Computed values

r²SCAN run on RhK₃Ge [P4/nmm, no. 129] finished: volume per atom = 44.9 A^3/atom
PBEsol run on SnLi₂GeO₄ [Cm, no. 8] finished: volumetric mass density = 4.63 g/cm3
HSE06 run on Nb₄K₃RbN₈ [P-4, no. 81] finished: computed Eg = 3.09 eV
PBEsol run on rhodium silicide [Pm-3m, no. 221] finished: total magnetic moment per atom = 0.00 Bohr magnetons per atom